With PBEsol, we obtain for Ga₂AlAs₃ (P3m1) (+2.4% equibiaxial strain in (0001)) (remark: without LO-TO splitting) a maximum zone-center phonon frequency (no LO-TO splitting) of 364 cm⁻¹.